Compound; Symmetry; Functional; Result
Mg2ZnRuO6; R3, rhombohedral; DFT-r2SCAN; "Mg root mean square displacement (1D RMSD) at 0 K 0.051 Å; Zn root mean square displacement (1D RMSD) at 0 K 0.044 Å; Ru root mean square displacement (1D RMSD) at 0 K 0.031 Å; O root mean square displacement (1D RMSD) at 0 K 0.055 Å"
BaHfGe2O7; C2, monoclinic; DFT-r2SCAN; "Ba root mean square displacement (1D RMSD) at 0 K 0.037 Å; Hf root mean square displacement (1D RMSD) at 0 K 0.028 Å; Ge root mean square displacement (1D RMSD) at 0 K 0.034 Å; O root mean square displacement (1D RMSD) at 0 K 0.059 Å"
BaZrGe2O7; C2, monoclinic; DFT-r2SCAN; "Ba root mean square displacement (1D RMSD) at 0 K 0.037 Å; Zr root mean square displacement (1D RMSD) at 0 K 0.033 Å; Ge root mean square displacement (1D RMSD) at 0 K 0.035 Å; O root mean square displacement (1D RMSD) at 0 K 0.059 Å"
SnGe2Se3; P3m1; r2SCAN+rVV10; "Sn root mean square displacement (1D RMSD) at 0 K 0.043 Å; Ge root mean square displacement (1D RMSD) at 0 K 0.050 Å; Se root mean square displacement (1D RMSD) at 0 K 0.046 Å"
orthorhombic Lu2W3O12; -; DFT-r2SCAN; "Lu root mean square displacement (1D RMSD) at 0 K 0.033 Å; W root mean square displacement (1D RMSD) at 0 K 0.034 Å; O root mean square displacement (1D RMSD) at 0 K 0.072 Å"
Sr2MnGaTe5; Cmc21, orthorhombic; r2SCAN+rVV10; "Sr root mean square displacement (1D RMSD) at 0 K 0.049 Å; Mn root mean square displacement (1D RMSD) at 0 K 0.053 Å; Ga root mean square displacement (1D RMSD) at 0 K 0.046 Å; Te root mean square displacement (1D RMSD) at 0 K 0.043 Å"
BaSn2O3; C2, monoclinic; DFT-r2SCAN; "Ba root mean square displacement (1D RMSD) at 0 K 0.041 Å; Sn root mean square displacement (1D RMSD) at 0 K 0.041 Å; O root mean square displacement (1D RMSD) at 0 K 0.066 Å"
Cu2FeInS4; I-42m, tetragonal; DFT-r2SCAN; "Cu root mean square displacement (1D RMSD) at 0 K 0.053 Å; Fe root mean square displacement (1D RMSD) at 0 K 0.046 Å; In root mean square displacement (1D RMSD) at 0 K 0.042 Å; S root mean square displacement (1D RMSD) at 0 K 0.051 Å"
BiSb3Te6; Cm; r2SCAN+rVV10; "Bi root mean square displacement (1D RMSD) at 0 K 0.039 Å; Sb root mean square displacement (1D RMSD) at 0 K 0.045 Å; Te root mean square displacement (1D RMSD) at 0 K 0.041 Å"
MgMn3Se4; Pmn21, orthorhombic; r2SCAN+rVV10; "Mg root mean square displacement (1D RMSD) at 0 K 0.062 Å; Mn root mean square displacement (1D RMSD) at 0 K 0.053 Å; Se root mean square displacement (1D RMSD) at 0 K 0.047 Å"
CuMnInSe3; Cm; r2SCAN+rVV10; "Cu root mean square displacement (1D RMSD) at 0 K 0.056 Å; Mn root mean square displacement (1D RMSD) at 0 K 0.052 Å; In root mean square displacement (1D RMSD) at 0 K 0.043 Å; Se root mean square displacement (1D RMSD) at 0 K 0.045 Å"
FeSi-type OsSi; P213; DFT-r2SCAN; "Os root mean square displacement (1D RMSD) at 0 K 0.026 Å; Si root mean square displacement (1D RMSD) at 0 K 0.044 Å"
MnRhTiSe4; Cm, monoclinic; DFT-r2SCAN; "Mn root mean square displacement (1D RMSD) at 0 K 0.051 Å; Rh root mean square displacement (1D RMSD) at 0 K 0.038 Å; Ti root mean square displacement (1D RMSD) at 0 K 0.046 Å; Se root mean square displacement (1D RMSD) at 0 K 0.041 Å"
ordered CdTe0.75S0.25; Pmm2, orthorhombic; r2SCAN+rVV10; "Cd root mean square displacement (1D RMSD) at 0 K 0.049 Å; Te root mean square displacement (1D RMSD) at 0 K 0.043 Å; S root mean square displacement (1D RMSD) at 0 K 0.055 Å"
Mn2RhSe4; Cm, monoclinic; DFT-r2SCAN; "Mn root mean square displacement (1D RMSD) at 0 K 0.050 Å; Rh root mean square displacement (1D RMSD) at 0 K 0.036 Å; Se root mean square displacement (1D RMSD) at 0 K 0.043 Å"
Pd3Se2; R32; DFT-r2SCAN; "Pd root mean square displacement (1D RMSD) at 0 K 0.038 Å; Se root mean square displacement (1D RMSD) at 0 K 0.040 Å"
ZrAsO4; Cm; DFT-r2SCAN; "Zr root mean square displacement (1D RMSD) at 0 K 0.034 Å; As root mean square displacement (1D RMSD) at 0 K 0.036 Å; O root mean square displacement (1D RMSD) at 0 K 0.062 Å"
Ag2ZnSnTe3S; Cm; r2SCAN+rVV10; "Ag root mean square displacement (1D RMSD) at 0 K 0.056 Å; Zn root mean square displacement (1D RMSD) at 0 K 0.053 Å; Sn root mean square displacement (1D RMSD) at 0 K 0.041 Å; Te root mean square displacement (1D RMSD) at 0 K 0.043 Å; S root mean square displacement (1D RMSD) at 0 K 0.055 Å"
GeSbP; Pm, monoclinic; r2SCAN+rVV10; "Ge root mean square displacement (1D RMSD) at 0 K 0.043 Å; Sb root mean square displacement (1D RMSD) at 0 K 0.044 Å; P root mean square displacement (1D RMSD) at 0 K 0.051 Å"
BaAg2SiTe2Se2; C2, monoclinic; r2SCAN+rVV10; "Ag root mean square displacement (1D RMSD) at 0 K 0.059 Å; Ba root mean square displacement (1D RMSD) at 0 K 0.044 Å; Si root mean square displacement (1D RMSD) at 0 K 0.050 Å; Te root mean square displacement (1D RMSD) at 0 K 0.042 Å; Se root mean square displacement (1D RMSD) at 0 K 0.048 Å"
SiPN3; P21, monoclinic; DFT-r2SCAN; "Si root mean square displacement (1D RMSD) at 0 K 0.039 Å; P root mean square displacement (1D RMSD) at 0 K 0.036 Å; N root mean square displacement (1D RMSD) at 0 K 0.051 Å"
CrRhBr6; C2, monoclinic; r2SCAN+U+rVV10; "Cr root mean square displacement (1D RMSD) at 0 K 0.044 Å; Rh root mean square displacement (1D RMSD) at 0 K 0.036 Å; Br root mean square displacement (1D RMSD) at 0 K 0.046 Å"
BaGeIrO6; P312; DFT-r2SCAN; "Ba root mean square displacement (1D RMSD) at 0 K 0.039 Å; Ge root mean square displacement (1D RMSD) at 0 K 0.036 Å; Ir root mean square displacement (1D RMSD) at 0 K 0.028 Å; O root mean square displacement (1D RMSD) at 0 K 0.056 Å"
CuGaTe2; R3m, rhombohedral; r2SCAN+rVV10; "Cu root mean square displacement (1D RMSD) at 0 K 0.052 Å; Ga root mean square displacement (1D RMSD) at 0 K 0.047 Å; Te root mean square displacement (1D RMSD) at 0 K 0.040 Å"
CuWO3F2; P21/m; DFT-r2SCAN; "Cu root mean square displacement (1D RMSD) at 0 K 0.043 Å; W root mean square displacement (1D RMSD) at 0 K 0.027 Å; O root mean square displacement (1D RMSD) at 0 K 0.062 Å; F root mean square displacement (1D RMSD) at 0 K 0.061 Å"
MgMnP2O7; C2, monoclinic; r2SCAN+U; "Mg root mean square displacement (1D RMSD) at 0 K 0.051 Å; Mn root mean square displacement (1D RMSD) at 0 K 0.048 Å; P root mean square displacement (1D RMSD) at 0 K 0.039 Å; O root mean square displacement (1D RMSD) at 0 K 0.058 Å"
NaVO2F2; P21, monoclinic; DFT-r2SCAN; "Na root mean square displacement (1D RMSD) at 0 K 0.066 Å; V root mean square displacement (1D RMSD) at 0 K 0.041 Å; O root mean square displacement (1D RMSD) at 0 K 0.066 Å; F root mean square displacement (1D RMSD) at 0 K 0.065 Å"
Cd2Sn2Sb3P; C2, monoclinic; r2SCAN+rVV10; "Cd root mean square displacement (1D RMSD) at 0 K 0.048 Å; Sn root mean square displacement (1D RMSD) at 0 K 0.041 Å; Sb root mean square displacement (1D RMSD) at 0 K 0.041 Å; P root mean square displacement (1D RMSD) at 0 K 0.052 Å"
Sr2AlMoO6; I4/mmm; r2SCAN+U; "Sr root mean square displacement (1D RMSD) at 0 K 0.040 Å; Al root mean square displacement (1D RMSD) at 0 K 0.042 Å; Mo root mean square displacement (1D RMSD) at 0 K 0.029 Å; O root mean square displacement (1D RMSD) at 0 K 0.058 Å"
Tl3PO4; P63, hexagonal; DFT-r2SCAN; "Tl root mean square displacement (1D RMSD) at 0 K 0.043 Å; P root mean square displacement (1D RMSD) at 0 K 0.047 Å; O root mean square displacement (1D RMSD) at 0 K 0.069 Å"
PbYCuS3; Pnma, orthorhombic; DFT-r2SCAN; "Pb root mean square displacement (1D RMSD) at 0 K 0.046 Å; Y root mean square displacement (1D RMSD) at 0 K 0.040 Å; Cu root mean square displacement (1D RMSD) at 0 K 0.052 Å; S root mean square displacement (1D RMSD) at 0 K 0.052 Å"
Ag2AlBSe4; I-4, tetragonal; DFT-r2SCAN; "Ag root mean square displacement (1D RMSD) at 0 K 0.054 Å; Al root mean square displacement (1D RMSD) at 0 K 0.052 Å; B root mean square displacement (1D RMSD) at 0 K 0.061 Å; Se root mean square displacement (1D RMSD) at 0 K 0.043 Å"